First-principles data

Q: What does HSE06 ΔSCF on r²SCAN+rVV10 geometries give for a surface Mg atom (bonded to 5 O; 1.1 Å below the adsorbate-free surface's top heavy atom; one of 3 alike) beside the adsorbed product of the step OH* + EtSH → SEt* + H2O on MgO with a hydroxylated (111) face carrying bridging OH at an areal density of 13.1 nm⁻² (coverage 1.09 × 10¹⁴ cm⁻²) (remark: its lab check passed, but had no case like this; the product may have lower forms)?
A: The XPS chemical shift of Mg 2p3/2 from the substrate component is 0.20 eV.